First-principles data

rock-salt vanadium nitride, on the lattice of TiN by DFT-PBEsol => average nearest-neighbor distance ⟨dNN⟩ 2.103 Å, mean V-site bond distance (CN = 6) 2.103 Å
BiGeS4Sb (#119) by DFT (LDA) => E_f -0.31 eV atom⁻¹
AlTaO4 (C2/m) by PBE0@PBE => theoretical band gap Eg 6.72 eV
CuZnPCl, sheet, on the lattice of MnZnPCl by DFT-PBEsol (remark: doubtful) => vacuum work function 5.24 eV